{"compound": "gas-phase ion-pair formation e⁻ + BMe2(dmae) → BMe2⁺ + dmae⁻ + e⁻", "system": "dmae: 2-dimethylaminoethoxo", "method": "ωB97M-V//ωB97X-D3(BJ)", "remark": "not checked against measurements", "0 K thermochemical threshold energy [eV]": 10.11}
{"compound": "bromellite (BeO)", "system": "point defect F_O, total magnetic moment 0 μB for q = -1 and 1 μB for q = -2", "method": "DD-r²SCAN", "remark": "one charge is never the lowest (negative U)", "mass-weighted displacement ΔQ between charge states -1 and -2 [amu^½ Å]": 2.01, "largest atomic displacement between the -1 and -2 charge states [Å]": 0.40}
{"compound": "monoclinic Ga₂O₃", "system": "point defect Mo_Ga, charge 0, spin 3/2, on the Ga site with 6 O at a mean 2.00 Å, about Cs symmetry, nucleus: Ga with 6 O at 1.93 to 2.09 Å, 3.12 Å from the atom with the most spin, mean of 2 alike", "method": "PBEsol on HSE06 geometries", "remark": "the isotropic part lacks core polarization", "Fermi contact term for ⁶⁹Ga [MHz]": 64.2, "dipolar hyperfine coupling T(⁶⁹Ga) (A∥ = A_iso + 2T) [MHz]": 0.82}
{"compound": "cubic Y2O3", "space_group": "Ia-3", "system": "Zn on Y's site, charge 0, spin 1/2, on the Y site with 6 O at a mean 2.28 Å, about C1 symmetry, nucleus: O with 1 Zn at 2.21 Å and 3 Y at 2.26 to 2.35 Å, 3.08 Å from the atom with the most spin, mean of 2 alike", "method": "PBEsol on HSE06 geometries", "remark": "a lower, rearranged state exists", "Fermi contact hyperfine coupling a_iso of ¹⁷O [MHz]": -2.13, "uniaxial hyperfine constant b of the oxygen-17 nucleus (A∥ = a + 2b) [MHz]": -7.46, "¹⁷O quadrupole coupling constant [MHz]": -2.91, "atomic spin population (Voronoi partitioning) [electrons]": 0.048}
{"compound": "a-HfOF₂", "system": "reaction Hf* + 4 F* + 4 HI(g) → Hf vacancy + HfI4(g) + 4 HF(g) at a top Hf atom (originally bonded to 6 F), 1.39 nm² slab cell", "method": "RPBE//r²SCAN+rVV10", "remark": "r2SCAN+rVV10 missed its lab check on which materials etch; one site of one small amorphous model", "ΔE_overall per atom removed [eV]": 2.24}
{"compound": "hexagonal La₂O₃", "space_group": "P3̄m1", "system": "point defect C_O, total spin moment of 0 μB in the +6 charge state and 1 μB in the +5 charge state, with a metastable structure in the +6 charge state", "method": "DFT-HSE06", "remark": "one charge is never the lowest (negative U); an unsure charge correction; such values missed their lab check", "emission linewidth at 0 K for electron capture by the +6 charge state [eV]": 0.41}
{"compound": "interstitial H near the interface of amorphous HfO2 on monolayer WS2", "system": "0.4 Å into the monolayer WS2 from interface 2, bonded to 1 O at charge +1, bonded to 1 Hf at charge -1", "method": "HISS", "remark": "one site in one model; a metastable level in HSE06; the same calculation in HSE06 missed its lab check", "trap energy above the valence band of 1L WS₂, 0/-1 transition [eV]": 1.38}
{"compound": "P-4m2 InAlP₂ with 6.8×10²⁰ Be atoms/cm³ occupying 6.25% of the Al positions", "system": "ordered alloy supercell, periodic charge-neutral doping, pristine r2SCAN lattice constants, SOC not included", "method": "TASK on r²SCAN geometries", "remark": "not checked against measurements", "root-mean-square matrix element for hole scattering by dopants, multiplied by the cell volume, at wavevector transfer 0.55 Å⁻¹ and 0.19 eV from the band edge [eV Å³]": 27}
{"compound": "tetragonal GeO₂", "system": "point defect La_Ge, each chemical potential set to the energy per atom of the pure element", "method": "r²SCAN with HSE06 band edges", "remark": "not converged with the cell's size; not checked against measurements", "E_form (E_F at midgap) [eV]": 0.97, "thermodynamically stable charge state at E_F = E_VBM + E_g/2 [e]": -1}
{"compound": "bare tetragonal SrTiO3(001), SrO-ended", "system": "ordered monolayer of C6H6O (R-OH → RO* + H*, R = phenyl, H* on a surface anion), 3.3 molecules per nm², 1 per cell", "method": "rev-vdW-DF2", "remark": "not checked against measurements", "ΔE_rxn per molecule (vs uncoated surface + gas, negative if favourable) [eV]": -1.84, "monolayer formation energy per unit area from the uncoated surface and the gas (negative if favourable) [eV/nm²]": -6.1}
{"compound": "ZrB2", "space_group": "P6/mmm", "system": "Ir on B's site", "method": "RPBE on r²SCAN geometries", "remark": "not checked against measurements; may not be converged with the cell's size", "Ir impurity formation energy, referenced to bulk Ir and bulk B [eV]": 4.36}
{"compound": "Rh(C2H4)2Cp adsorbed on Rh(211) precovered with 7.9 NH per nm²", "system": "1.78 nm² cell", "method": "r²SCAN+rVV10//rev-vdW-DF2", "remark": "the same calculation in rev-vdW-DF2 missed its lab check on clean surfaces; the slab's lower magnetic state isn't used", "formation energy (against Rh(C2H4)2Cp(g)) [eV]": -1.07}